First-principles data

SiBr2 adsorbed on Mo(111)
functional: optB88-vdW//rev-vdW-DF2
remark: the same calculation in rev-vdW-DF2 missed its lab check on binding energies
harmonic Gibbs free energy of adsorption at 10 Pa and 200 °C: -2.39 eV
harmonic Gibbs free energy of adsorption at 10 Pa and 300 °C: -2.13 eV
harmonic Gibbs free energy of adsorption at 10 Pa and 400 °C: -1.88 eV